Simulation summary

compound; space group; case; functional; remark; hydrogen–sulfur bond distance in the defect center [angstrom]
molybdenite (MoS2); P63/mmc; Nb incorporated on the Mo sublattice paired with a H interstitial defect, 2H structure with measured lattice constants, Cs-symmetric defect in charge state 0; DFT-PBEsol; the structure may be metastable in r2SCAN; 1.384
α-quartz SiO2; P3221; S on O's site next to interstitial H, charge +1, C1 symmetry; HSE06 at r2SCAN's lattice; -; 1.361